Simulation summary

## BiSbSe₃ in C2/m
rVV10 results
formation energy: -0.26 eV per atom

## ordered Cd₀.₅Zn₀.₅S₀.₇₅Te₀.₂₅ in Pmmm
SevenNet-l3i5 (machine-learned potential) results
formation energy: -0.35 eV per atom

## Co₆ZnP₄ in P-6m2
PET-OMat-S (machine-learned potential) results
formation energy: -0.54 eV per atom

## Cr₂HfSr₃O₉ in C2/m
PBE+U results
formation energy: -3.00 eV per atom

## Pd4SiGe3 in Pm
GGA-PBEsol results
formation energy: -0.53 eV per atom

## ordered RbO₃I₀.₅Br₀.₅ in Cm
MACE-MPA-0 (machine-learned potential) results
formation energy: -1.00 eV per atom

## Pb₂CaLi in F-43m
RPBE results
formation energy: -0.27 eV per atom

## PdPt₇GeSi₇ in Pm
GGA-PBE results
remark: doubtful: it includes the strain energy of another functional's geometry
formation energy: -0.59 eV per atom

## ordered In₀.₅Ga₀.₅P₀.₇₅Sb₀.₂₅ in Pm
GGA-PBE results
formation energy: -0.19 eV per atom

## AuIn₂P₃ in P3m1
GGA-PBE results
remark: doubtful: it includes the strain energy of another functional's geometry
formation energy: -0.01 eV per atom

## Ni₅PtFeMn in Pmmm
MACE-MPA-0 (machine-learned potential) results
formation energy: -0.15 eV per atom

## ordered Na₀.₅K₁.₅S in Fd-3m
DFT-LDA results
formation energy: -0.98 eV per atom

## Ag₃Mg in Cmmm
LAK results
remark: doubtful: it includes the strain energy of another functional's geometry
formation energy: 0.00 eV per atom

## cubic BZO, initial space group: Pm-3m
GGA-PBEsol results
formation energy: -3.40 eV per atom
experiment: formation enthalpy = -3.6669 eV/atom (cubic, 298 K)

## InMo₃Te₃ in P6₃/m
GGA-PBE results
remark: doubtful: it includes the strain energy of another functional's geometry
formation energy: -0.24 eV per atom

## BaAl2TiO6 in P4/mmm
r²SCAN results
remark: doubtful: it includes the strain energy of another functional's geometry
formation energy: -2.84 eV per atom

## Ta₃WSi₂Ge₂ in Pm
SevenNet-0 (machine-learned potential) results
remark: doubtful: it relaxed to a cell whose proportions differ from the given one's by over 8%
formation energy: -0.31 eV per atom

## Pt₄Y₃ in R-3
GGA-PBEsol results
formation energy: -1.17 eV per atom

## MnNaAsO₄ in Pnma
GGA-PBE results
remark: not the ground state
formation energy: -1.51 eV per atom

## MgSiSb₂O₈ in Amm2
r²SCAN results
formation energy: -1.77 eV per atom

## Ca₃SSe₂ in P-6m2, P-6m2 ordering, 19% unlike pairs
GGA-PBE results
formation energy: -1.99 eV per atom

## GeSc₄Te₇ in P-3m1
GGA-PBE results
remark: doubtful: it includes the strain energy of another functional's geometry
formation energy: -0.98 eV per atom

## AlVCSi in R3m
GGA-PBE results
formation energy: -0.20 eV per atom

## ordered HgSe₀.₄Te₀.₆ in I-4m2
LAK results
formation energy: -0.03 eV per atom